Computed values

Calculations on oxygen vacancy near the interface of (110)-oriented GaAs with HfO2 (0.8 Å into the amorphous HfO2 from interface 1, the upper (110) face of GaAs against HfO2, at a site bonded to 1 Ga + 2 Hf) with r²SCAN (remark: one site in one model; a metastable level in HSE06; the glass itself may hold the carrier; not converged with the cell's size; the same calculation in HSE06 missed its lab check) yield a (0/-1) charge transition level above the VBM of GaAs of 0.83 eV and a (-1/-2) charge transition level above the VBM of GaAs of 0.84 eV.
Calculations on an As vacancy near the interface of Al2O3 on As-terminated GaAs(001) (6.5 Å into the GaAs from interface 1, the upper As-terminated (001) face of GaAs against Al2O3, at a site bonded to 4 Ga) with r²SCAN (remark: one site in one model; not converged with the cell's size; the same calculation in HSE06 missed its lab check) yield a (+1/-1) charge transition level above the VBM of GaAs of 0.44 eV.
With HISS, we obtain for interstitial H near the interface of pseudomorphic Al0.25Ga0.75As on GaAs(001) (2.8 Å into the Al0.25Ga0.75As from interface 1, bonded to 1 As + 1 Ga at charge +1, bonded to 1 Al at charge -1) (remark: one site in one model; a metastable level in HSE06; the same calculation in HSE06 missed its lab check) a (0/-1) charge transition level above the VBM of GaAs of 0.36 eV.